Compound	Space group	Case	Functional	Remark	Result
single Mn atom on freestanding 1H-MoSe₂ monolayer with two adjacent Se column vacancies (four Se atoms missing)	-	-	r²SCAN+rVV10	not checked against measurements; the path didn't fully converge; a trap on the path costs more to leave; assumes that the spin changes freely; leaving the opening costs more	cross-layer diffusion barrier starting at the landing site 0.31 eV
tetragonal perovskite BTO	-	Ba-site Sc (ScBa), dopant-favourable growth limit, (Δμ_Sc, Δμ_Ba) = (-2.96, -2.29) eV with respect to the elements	r²SCAN with HSE06 band edges + a hydrogenic model with r²SCAN's band mass	the perfect host is probably unstable at 0 K; not checked against measurements	defect formation energy ΔH_D,q (q = 0, E_F = E_V) 1.35 eV
amorphous indium gallium oxide with an atomic In:Ga ratio of 3:1	-	In atom (bonded to 5 O at 2.00 to 2.25 Å), pristine structure from quench run 5	r²SCAN with semicore states	such values missed their lab check, which had only other elements; a learned potential made the glass	C_Q(¹¹⁵In) 353 MHz
Al₂SbAs	P4̄m2	Sb-site Te (TeSb), alloy with ordered site occupancies	HSE06 + a hydrogenic model with r²SCAN's band mass	spin-orbit coupling matters here, and is left out; this method missed its lab check	(0/+1) defect level above the top of the valence band 1.32 eV; (0/+1) defect level below the bottom of the conduction band 0.02 eV
β-Si3N4(0001) with 6.0 NH2 and 6.0 NH per nm²	-	C atom (in a molecule with no bond to the surface; bonded to 2 H, N and C; one of 4 alike) of intact adsorbed Hf(NEtMe)4, coverage 0.67 per nm²	PBEsol ΔSCF on r²SCAN+rVV10 geometries	its lab check passed, but had no case like this	C 1s binding energy (referenced to the vacuum level of the adsorbate-free surface, calibrated to one measured line) 290.28 eV
a 6-atom Ni cluster on monolayer 1T-PtSe2	-	lowest form found, unreacted with the surface	r²SCAN+rVV10	this method missed its lab check; a larger cell may hold a lower, longer shape; rests on an intact structure that is metastable against reacting with the surface	average adatom–adatom binding energy per atom of the cluster, isolated-adatom reference (positive = attractive) 0.46 eV; E_(N−1) + E_1 − E_N (adsorbed clusters and isolated adatom) 1.01 eV; energy per metal atom referenced to the bulk phase of the metal 1.68 eV; cohesive energy per atom of the adsorbed cluster, including its bonding to the surface, vs. free atoms (positive = bound) 3.17 eV; fragmentation energy into adsorbed clusters of 4 and 2 atoms 1.42 eV; fragmentation energy into adsorbed clusters of 3 and 3 atoms 1.56 eV
amorphous indium zinc oxide with an atomic In:Zn ratio of 1:2	-	Zn atom (bonded to 4 O; to 5 O without the defect; 1.80 Å from the defect) at an O vacancy (charge 0; the missing O was bonded to 1 In and 3 Zn; nearest metals Zn at 1.5 Å, Zn at 1.7 Å, Zn at 1.8 Å, In at 2.8 Å and In at 2.9 Å)	DFT (r2SCAN)	not checked against measurements; a learned potential made the glass; with the core hole its sign may differ	initial-state zinc 1s core-electron binding energy minus its mean value in the film without defects 0.50 eV; initial-state Zn 1s core-level binding energy shift relative to the same atom in the defect-free structure 0.67 eV
O_i point defect near the interface of a-Al₂O₃ on a-InGa₃Zn₂O₈	-	inside the amorphous Al₂O₃ film, 5.4 Å off interface 1, 0 state bonded to 1 aluminum and 1 oxygen, -2 state bonded to 3 aluminum	HISS	one site in one model; shallow levels aren't counted	lowest-formation-energy charge state with the Fermi level at the valence band edge of amorphous InGa₃Zn₂O₈ 0.00 e; stable charge state with the Fermi level at the conduction band minimum of a-InGa₃Zn₂O₈ -2 e